First-principles data

| Formula | System | Theory | Remark | Result |
|---|---|---|---|---|
| clean Ta(110) | surface Ta atom (bonded to H and 10 Ta; level with the adsorbate-free surface's top heavy atom) beside the adsorbed product of the step Hf(NMe2)4 → Hf(NMe2)3* + NMe2*, surface coverage 0.81 nm⁻² | r2SCAN ΔSCF on r2SCAN+rVV10 geometries | its lab check passed, but had no case like this; the product may have lower forms | BE(Ta 4f7/2) relative to the Fermi edge with single-line experimental calibration 21.91 eV; XPS chemical shift of Ta 4f7/2 from the substrate component 0.35 eV; Ta 4f7/2 XPS shift due to initial-state effects, measured from the substrate's own peak 0.50 eV; final-state relaxation term in BE(Ta 4f7/2) − BE(substrate Ta 4f7/2) -0.15 eV |
| clean c-TaN(100) with a distorted structure | surface Ta atom (bonded to 5 N, and to Sn of the adsorbate; 0.7 Å below the adsorbate-free surface's top heavy atom) beside reacted Sn(NMe2)4 (split into C6H18N3Sn (on Ta) and C2H6N (on Ta)), surface coverage 0.65 nm⁻² | RPBE ΔSCF on r2SCAN+rVV10 geometries | its lab check passed, but had no case like this; the thin slab distorts; the surface is metastable, as it has a lower form; the slab is probably too thin, so it may be 0.4 eV off; its calibration, in a metal, may not carry over; other products may be lower | BE(Ta 4f7/2) relative to the Fermi edge with single-line experimental calibration 23.64 eV |